First-principles data

TASK on r2SCAN geometries predicts that MgZnO2 (Pmc2₁) with 6.25% Si substitution for Mg (1.3×10²¹ cm⁻³) (long-range-ordered alloy, regularly spaced neutral dopants, constrained to the pristine r2SCAN cell, no SO coupling) (remark: the same calculation in HSE06 missed its lab check) has an optical effective mass along a of the undoped host in the rigid-band approximation at the same electron concentration of 0.585 m_0, a b-axis optical mass m*_opt (undoped host, rigid bands, same electron concentration) of 0.621 m_0 and a conductivity effective mass along c (pristine host, rigid-band model, same electron density) of 0.593 m_0.
HSE06 on r2SCAN geometries gives MgZnO2 (Pmc21) with H on 6.25% of the O sites (2.6×10²¹ cm⁻³) (ordered alloy, periodic array of neutral dopants, site beside 2 Mg and 2 Zn, at the undoped r2SCAN lattice, site symmetry m, no spin-orbit coupling) (remark: this method missed its lab check; another form is close in energy, and other methods may prefer it) an optical effective mass along a of the undoped host in the rigid-band approximation at the same electron concentration of 0.567 m_0, a b-axis optical mass m*_opt (undoped host, rigid bands, same electron concentration) of 0.584 m_0 and a conductivity effective mass along c (pristine host, rigid-band model, same electron density) of 0.574 m_0.